DFT results

Calculations on rutile (TiO2) with RPBE (remark: doubtful: it includes the strain energy of another functional's geometry) yield a formation energy from the elements of -2.79 eV per atom. Experimentally, it has a formation enthalpy of -218 kcal/mol (rutile). With DFT-PBEsol, we obtain for AgCdO2 [R-3m] a formation energy from the elements of -0.46 eV per atom.